[HSE06] Fe2Pd4Se3S in Cm, no. 8 (remark: doubtful: it includes the strain energy of another functional's geometry): energy of mixing from FePd2Se2 and FePd2S2 in the Ibam structure = 130.4 meV/atom